Task: estimate the r2SCAN+U result for BaMnTeO6 [P312] (evaluated at temperature T = 600 K).
Answer: lattice thermal conductivity 4.0 W/m·K, monoisotopic lattice thermal conductivity 4.0 W/m·K, lattice thermal conductivity at a grain size of 100 nm 3.3 W/m·K, lattice contribution to the thermal diffusivity 1.5 mm²/s, constant-volume volumetric heat capacity ρc_v 2.59 MJ/(m³ K) and heat-capacity-weighted anharmonic phonon linewidth as a percentage of frequency 2.0

Task: estimate the DFT-r2SCAN result for Ho2CuGe4O12 [P-1] (evaluated at temperature T = 300 K).
Answer: a-axis phonon thermal conductivity κph 3.9 W/m·K, κph ∥ b 4.0 W/m·K and lattice thermal conductivity along the c axis 3.8 W/m·K